Computed values

Within rev-vdW-DF2, substitutional Co–Te vacancy complex, with Co at the Mo site, in freestanding monolayer 2H-MoTe2 (remark: not checked against measurements) is found to have a complex binding energy for neutral pair from neutral constituents (> 0 is attractive) of 1.22 eV.

a W-site Nb next to a Se-site P in an unsupported 2H-WSe2 monolayer was studied in rev-vdW-DF2 (remark: depends on the cell's size; not checked against measurements), where its complex binding energy for neutral pair from neutral constituents (> 0 is attractive) equals -0.05 eV.

a freestanding hexagonal BN monolayer with one B atom replaced by Ga and one H atom adsorbed next to it was studied in hybrid DFT (HSE06) (remark: depends on the cell's size; not checked against measurements), where its complex binding energy for neutral pair from neutral constituents (> 0 is attractive) equals 1.85 eV.